Calculated properties

- HfC (Fm-3m), interstitial Na: PBEsol on r2SCAN geometries (remark: not checked against measurements) solution energy of Na relative to bulk Na 8.98 eV
- interstitial Ga in amorphous Al3O3N, defect charge +2, E_F at mid-gap, mean over cells (lowest-energy site in each): DD-PBE0 on r2SCAN geometries (remark: not checked against measurements; a learned potential made the glass) solution energy (atomic Ga reference) -1.16 eV
- ScAl (Pm-3m), Hf on Al's site: optB86b-vdW on r2SCAN geometries (remark: not checked against measurements) heat of solution of hafnium (references: bulk Hf and bulk Al) 0.86 eV
- hexagonal AlTa2C (#194), chlorine trapped by the aluminum vacancy, Cl coordinated by 3 Ta, vacancy formation energy included, Cl from HCl releasing H2, removed Al referenced to elemental Al: PBEsol on rescaled r2SCAN geometries (remark: not checked against measurements) solution energy without ZPE correction 3.23 eV, solution energy including r2SCAN zero-point energy 3.24 eV
- single Ir interstitial in borosilicate glass containing four B per 15 Si atoms, in the 0 charge state, mean over the most stable site of each cell: DD-PBE0 on r2SCAN geometries (remark: not checked against measurements; the glass is a bond-switching model) solution energy (atomic Ir reference) -1.23 eV
- hexagonal Pd2Si (#189), Ag in an interstitial position: r2SCAN (remark: not checked against measurements) solution energy of Ag relative to bulk Ag 0.88 eV
- tetragonal MoSi2 (#139), Co incorporated on the Si sublattice: r2SCAN (remark: not checked against measurements; may not be converged with the cell's size) heat of solution of cobalt (references: bulk Co and bulk Si) 1.96 eV
- interstitial Ti impurity in carbon-doped silicon oxide (SiCOH) with 2 CH3 per 3 Si, defect charge +1, E_F at mid-gap, mean over cells (lowest-energy site in each): PBEsol on r2SCAN geometries (remark: not checked against measurements; the glass is a bond-switching model) solution energy relative to bulk Ti 1.80 eV, solution energy (atomic Ti reference) -4.02 eV
- an extra Ag atom in amorphous Al2O3, charge 0, mean over cells' lowest sites: DD-PBE0 on r2SCAN geometries (remark: not checked against measurements; a learned potential made the glass; the glass settled further in some cells) solution energy (atomic Ag reference) 0.48 eV
- Y2Si2O7 glass, one H2 molecule, site of lowest insertion energy in one supercell, nearest atom of the unperturbed glass 2.52 Å from its center, tightest contact H–O 2.38 Å: PBE0-D3(BJ) on r2SCAN+rVV10 geometries (remark: not checked against measurements; a learned potential made the glass) energy of solution from the gas phase (negative if energetically favourable) -0.14 eV
- cubic Mo3Si (#223), helium trapped by the molybdenum vacancy, He at Mo vacancy, 2 Mo and 4 Si neighbours, vacancy formation included, He gas and elemental Mo references: RPBE on rescaled r2SCAN geometries (remark: not checked against measurements) solution energy without ZPE correction 3.63 eV, solution energy including r2SCAN zero-point energy 3.72 eV
- NiAl (Pm-3m), Sc on Ni's site: r2SCAN (remark: not checked against measurements) heat of solution of scandium (references: bulk Sc and bulk Ni) 2.23 eV
- hexagonal Ti5Si3 (#193), Nb in an interstitial position: optB86b-vdW on r2SCAN geometries (remark: not checked against measurements; it pushes an atom of Ti off its site) solution energy of Nb relative to bulk Nb 2.68 eV
- interstitial Nb in amorphous W36Si14N50, largest-void insertion with ionic relaxation, mean of the per-site values: RPBE on r2SCAN geometries (remark: not checked against measurements; a learned potential made the glass) solution energy relative to bulk Nb -0.63 eV
- cubic HfN (#225), Cd incorporated on the Hf sublattice, Δμ_i ≤ 0 and vacancy E_f ≥ 0 as the only bounds on the rich limits, no limits from other compounds: r2SCAN (remark: not checked against measurements) dissolution energy of Cd from bulk Cd (Hf-rich) 3.87 eV, dissolution energy of Cd from bulk Cd (N-rich) 2.99 eV
- tetragonal Al3Nb (#139), Os incorporated on the Nb sublattice, Δμ_i ≤ 0 and vacancy E_f ≥ 0 as the only bounds on the rich limits, no limits from other compounds: r2SCAN (remark: not checked against measurements) dissolution energy of Os from bulk Os (Nb-rich) 1.36 eV, dissolution energy of Os from bulk Os (Al-rich) -0.57 eV
- cubic WN (#221), Pt incorporated on the N sublattice, Δμ_i ≤ 0 and vacancy E_f ≥ 0 as the only bounds on the rich limits, no limits from other compounds: r2SCAN (remark: not checked against measurements) dissolution energy of Pt from bulk Pt (W-rich) 3.27 eV, dissolution energy of Pt from bulk Pt (N-rich) 4.23 eV
- orthorhombic IrSi (#62), phosphorus trapped by the silicon vacancy, P neighbouring 6 Ir and 2 Si, vacancy creation included, P from PH3 precursor giving off H2, Si removed to its elemental phase: PBEsol on rescaled r2SCAN geometries (remark: not checked against measurements) solution energy without ZPE correction 0.28 eV, solution energy including r2SCAN zero-point energy 0.11 eV
- Ni3Al (Pm-3m), He trapped at a vacancy of Ni, He next to 4 Al and 8 Ni, including the vacancy's formation, He taken from He gas, removed Ni referred to the pure element: RPBE on rescaled r2SCAN geometries (remark: not checked against measurements; run without spin, though r2SCAN would give the crystal moments) solution energy without ZPE correction 3.51 eV, solution energy including r2SCAN zero-point energy 3.59 eV
- tetragonal Al3Ti (#139), Os incorporated on the Al sublattice, most stable of the symmetry-inequivalent sites: RPBE on r2SCAN geometries (remark: not checked against measurements) heat of solution of osmium (references: bulk Os and bulk Al) 0.48 eV
- OsAl (Pm-3m), Ru on Al's site, rich limits set by the pure elements or spontaneous vacancies, ignoring other compounds: PBEsol on r2SCAN geometries (remark: not checked against measurements) dissolution energy of Ru from bulk Ru (Os-rich) 1.31 eV, dissolution energy of Ru from bulk Ru (Al-rich) 2.02 eV
- interstitial In in amorphous TiB2, largest-void insertion with ionic relaxation, mean of the per-site values: PBEsol on r2SCAN geometries (remark: not checked against measurements; a learned potential made the glass; an estimate, as the glass settled further at some sites; the glass settled further at some sites) solution energy relative to bulk In 1.25 eV
- interstitial Mo in amorphous Sc2O3, defect charge +6, E_F at mid-gap, mean over cells (lowest-energy site in each): PBEsol on r2SCAN geometries (remark: not checked against measurements; a learned potential made the glass) solution energy relative to bulk Mo 0.34 eV, solution energy (atomic Mo reference) -6.78 eV
- GeS2 glass, one Cl2 molecule, site of lowest insertion energy in one supercell, nearest atom of the unperturbed glass 3.15 Å from its center, tightest contact Cl–S 3.07 Å: r2SCAN+rVV10 (remark: not checked against measurements; a learned potential made the glass; for the intact gas, which may also react with the glass) energy of solution from the gas phase (negative if energetically favourable) -0.57 eV, zero-point correction to the dissolution energy 0.02 eV
- interstitial Co in amorphous Al2SiO5, defect charge +2, E_F at mid-gap, mean over cells (lowest-energy site in each): r2SCAN+rVV10 on r2SCAN geometries (remark: not checked against measurements; a learned potential made the glass) solution energy relative to bulk Co 1.43 eV, solution energy (atomic Co reference) -3.46 eV
- tetragonal WSi2 (#139), nitrogen trapped by the tungsten vacancy, N coordinated by 4 Si, vacancy formation energy included, N from NH3 releasing H2, removed W referenced to elemental W: RPBE on rescaled r2SCAN geometries (remark: not checked against measurements; vacancy energies converge slowly with the cell's size in this crystal) solution energy without ZPE correction 4.70 eV, solution energy including r2SCAN zero-point energy 4.30 eV
- orthorhombic RhSi (#62), Ti in an interstitial position: r2SCAN (remark: not checked against measurements) solution energy of Ti relative to bulk Ti 2.47 eV
- interstitial Ru in amorphous La2Hf2O7, defect charge +3, E_F at mid-gap, mean over cells (lowest-energy site in each): HSE06 on r2SCAN geometries (remark: not checked against measurements; a learned potential made the glass; the glass settled further in some cells) solution energy (atomic Ru reference) -2.65 eV
- hexagonal AlTi2C (#194), helium trapped by the titanium vacancy, He next to 3 Ti, one Al atom moved from its own site to a site of Ti, including the vacancy's formation, He taken from He gas, removed Ti referred to the pure element: r2SCAN+rVV10 on rescaled r2SCAN geometries (remark: not checked against measurements) solution energy without ZPE correction 5.23 eV, solution energy including r2SCAN zero-point energy 5.29 eV
- interstitial Co in amorphous WO3, defect charge +2, E_F at mid-gap, mean over cells (lowest-energy site in each): r2SCAN+rVV10 on r2SCAN geometries (remark: not checked against measurements; a learned potential made the glass; the glass settled further in some cells) solution energy relative to bulk Co -2.94 eV, solution energy (atomic Co reference) -7.83 eV
- interstitial Ir in amorphous AlN, defect charge +1, E_F at mid-gap, mean over cells (lowest-energy site in each): r2SCAN (remark: not checked against measurements; a learned potential made the glass; the glass settled further in some cells) solution energy relative to bulk Ir 2.90 eV, solution energy (atomic Ir reference) -4.21 eV
- ZrSi2 (Cmcm), Al on Si's site, the lowest of the inequivalent sites: r2SCAN (remark: not checked against measurements) heat of solution of aluminum (references: bulk Al and bulk Si) -0.11 eV